Computed values

Compound & Symmetry & Functional & Density of electronic states g(E) within roughly 0.2 eV on either side of the Fermi level [states/eV per atom] \\
\hline
Mo$_2$Se & P$\bar{3}$m1, no. 164 & r2SCAN+rVV10 & 0.780 \\